rev-vdW-DF2//r2SCAN+rVV10 predicts that the ligand transfer F* + SiBr4 → Br* + SiFBr3, which hands Br to a top La atom (originally bonded to 9 F) on LaF3 (0001) (1.33 nm² cell) (remark: r2SCAN+rVV10 missed its lab check on barriers) has an activation energy Ea, referenced to the adsorbed state of 0.40 eV, an energy of the transition state relative to the isolated reactants of -0.11 eV, a backward barrier from the adsorbed product state of 1.02 eV and an overall barrier including desorption (largest rise from any state to a later one) of 0.51 eV.
HSE06-D3(BJ)//r2SCAN+rVV10 gives the etch step (*Ge)(*Si)(*SiCl)GeCl + HCl(g) → (*Ge)(*Si)GeCl2 + *SiHCl (HCl breaking the Ge-Si dimer bond) on Cl/Si0.5Ge0.5(100)-(2×1) at a coverage of one Cl on each dimer atom (at the Ge that starts bonded to Cl at 2.16, Si at 2.41, Si at 2.47 and Ge at 2.44 Å, whose 2.47 Å bond breaks, 1.22 nm² cell) (remark: not checked against measurements; one random arrangement of the alloy) an E_ads = E(surface + reactant) − E(surface) − E(reactant) of -0.18 eV and an E(product) − E(separated reactants) of 0.10 eV.
HSE06 at r2SCAN's lattice predicts that carbon incorporated on the silicon sublattice in β-Si3N4 (charge +1, Cs symmetry) has a mean C–N distance (defect C to 3 N neighbours) of 1.393 Å.
CCSD(T) with measured sublimation enthalpies and rev-vdW-DF2's formation energy of the solid gives the reaction 6 Al(C2H5)3(g) + Ru(CO)4(g) → RuAl6(s) + 9 C2H4(g) + 9 C2H6(g) + 4 CO(g) a ΔrH(298 K) of -0.89 eV.
r²SCAN predicts that a Si dangling bond (backed by two N and one O) with As in place of the Si near the interface of SiO2 on Si3N4 (0.7 Å into the amorphous Si3N4 from interface 2) (remark: one site in one model; the same calculation in HSE06 missed its lab check) has a 0/-1 CTL referenced to the VBM of amorphous Si3N4 of 1.82 eV.
rev-vdW-DF2 gives Al(CH3)2/NiAl(110) (Al/Ni termination, Cp precoverage 2.4 nm⁻²) (1.64 nm² cell) (remark: the search may have missed a lower arrangement of the layer) a net Bader charge of the adsorbate of 0.41 e, a Δφ on adsorption of 0.15 eV and a highest unscaled harmonic adsorbate frequency ω_max of 3003 cm⁻¹.
r2SCAN-D4//ωB97X-D3(BJ) predicts that the gas-phase ion-pair formation e⁻ + SiCl4(NHMe2) → SiCl4⁻ + HNMe2⁺ + e⁻ (remark: not checked against measurements) has a 0 K thermochemical threshold energy of 7.25 eV.
scalar-relativistic CCSD(T) predicts that an isolated pair of neutral S and Ca atoms (lowest electronic state found, relative to the separate atoms) (remark: not checked against measurements) has an interaction energy at a separation of 1 Å of 82.11 eV, an interaction energy at a separation of 1.1 Å of 52.64 eV, an interaction energy at a separation of 1.2 Å of 34.74 eV, an interaction energy at a separation of 1.4 Å of 16.33 eV, an interaction energy at a separation of 1.5 Å of 10.81 eV and an interaction energy at a separation of 1.6 Å of 6.347 eV.
PBE0-D3(BJ) gives the gas-phase reaction PF3 + H2O → PF2(OH) + HF (remark: not checked against measurements; the barrier from the reactants' complex may be much higher) a one-step barrier height in enthalpy at 298 K with respect to the free reactants of 127.4 kJ mol⁻¹ and an activation entropy ΔS‡ at 298 K and 1 bar, elementary step, referenced to the isolated reactants of -144 J/(mol K).
r²SCAN predicts that N on O's site in a stack of amorphous Al2O3 between W(110) electrodes (1.4 Å from the electrode's outer plane at interface 1, at a site bonded to 1 Al + 3 W, 8.8×10¹³ per cm²) (remark: one site in one model; only its sign was checked against measurements) has a shift in electron barrier height (positive if the EWF increases) of 0.07 eV.
transition-state theory on r2SCAN+rVV10 gives the reaction Si-Si + HF → Si-F + H-Si of one molecule with one Si-Si bond in amorphous SiOₓ with x = 1.5 (modelled as Si44O66) (at one 2.37 Å bond picked for a low product, with the attacked Si bonded to 3 O and 1 Si, and the leaving Si to 2 O and 2 Si at angles of 99°, 109° and 117° to the bond) (remark: not checked against measurements; the glass is a bond-switching model; other bonds change too; no tunnelling or back reaction) a log₁₀ A (pre-exponential factor A in s⁻¹, with zero-point correction, 25 °C) of 14.4, a common logarithm of the rate constant in s⁻¹ at T = 400 °C, given a molecule neighboring the bond of 0.7, a log10 of the number of reactions per bond per second at 400 °C when equilibrated with the gas at 1 bar of -4.5, a log₁₀ A (pre-exponential factor A in s⁻¹, with zero-point correction, 400 °C) of 13.6, a common logarithm of the rate constant in s⁻¹ at T = 900 °C, given a molecule neighboring the bond of 5.9 and a log10 of the number of reactions per bond per second at 900 °C when equilibrated with the gas at 1 bar of -0.1.
HSE06 predicts that oxygen incorporated on the selenium sublattice in As2Se3 (C2/m, no. 12) (on the 4i site with 3 As neighbours at a mean 2.64 Å) (remark: a lower state may be missing; this method missed its lab check) has an ε(-2/0) − Ev of 0.67 eV and an Ec − ε(-2/0) of 0.35 eV.
ωB97M-V/C-PCM//B3LYP-D4 with no outer waters predicts that the reaction of [Mg(H2O)6]²⁺ with NH2OH in water to give [Mg(NH2OH)(H2O)5]²⁺ and H2O (ligand, in any protonation state: hydroxylamine) (remark: the same calculation in ωB97M-V/SMD missed its lab check) has a decadic logarithm of the complexation constant at 25 °C of -1.1.
r2SCAN+rVV10 predicts that the reaction O-H* + SiMe(OMe)3 → O-SiMe(OMe)2* + MeOH (first ligand exchange) on α-cristobalite SiO2(101) with 4.9 single silanols per nm² (1.63 nm² cell) has a ZPE(TS) − ZPE(adsorbed state) of -0.12 eV, a ZPE correction to the transition state energy, referenced to the separated reactants of -0.12 eV, a zero-point energy correction to the adsorption energy before reaction of 0.00 eV and a zero-point correction to ΔE_rxn, from the separated reactants to the separated products of -0.03 eV.
HSE06-D3(BJ)//r2SCAN+rVV10 predicts that the reaction C4H10O3P* + H2 → BuPO3H2 + H* at a full inhibitor layer of butylphosphonic acid (bound by BuPO3H2 + OH* → PC4H10O3* + H2O; 4.5 per nm²) on monoclinic ZrO2(-111), hydroxylated (4.5 bridging OH per nm²) (1.33 nm² cell) (remark: r2SCAN+rVV10 missed its lab check on layers' densities and losses; an unconfirmed saddle; the reference surface relaxed to a lower form; the saddle may be that of another motion) has an activation energy Ea referenced to the adsorbed state of 2.76 eV and an apparent barrier (transition state vs. separated reactants) of 2.69 eV.
optB88-vdW//rev-vdW-DF2 gives OH adlayer on Al-terminated Al3Ti(110) (1.4 nm² cell) (remark: not checked against measurements; the surface itself rearranges; lies above a mixture of thinner and denser layers in rev-vdW-DF2) an average formation energy per adsorbate at a coverage of 6.4 nm⁻², relative to gas-phase H2O and H2 of -1.46 eV and an average formation energy per adsorbate at a coverage of 8.6 nm⁻², relative to gas-phase H2O and H2 of -1.49 eV.